Calculated properties

hexagonal gallium(III) nitride, substitutional W impurity at the Ga site (W_Ga), charge +2, spin 1/2, about Cs symmetry, nucleus: Ga with 4 N at 1.92 to 2.03 Å, 3.27 Å from the atom with the most spin, mean of 2 alike; HSE06 hybrid DFT; quadrupole coupling eQVzz/h of ⁶⁹Ga 28.9 MHz; field-gradient asymmetry η 0.22; net spin on the atom (in its Voronoi cell) 0.006 electrons; net s spin on the atom (in its PAW sphere) 0.002 electrons; net p spin on the atom (in its PAW sphere) 0.003 electrons; net d spin on the atom (in its PAW sphere) 0.001 electrons
β-gallia in C2/m, In–Zn complex (In_Ga–Zn_Ga), charge 0, spin 1/2, on the Ga site with 4 O at a mean 1.84 Å and the Ga site with 6 O at a mean 2.00 Å, about Cs symmetry, nucleus: Ga with 6 O at 1.92 to 2.08 Å, 2.05 Å from the atom with the most spin, mean of 2 alike; r2SCAN on HSE06 geometries; quadrupole coupling eQVzz/h of ⁶⁹Ga 12.9 MHz; net spin on the atom (in its Voronoi cell) -0.007 electrons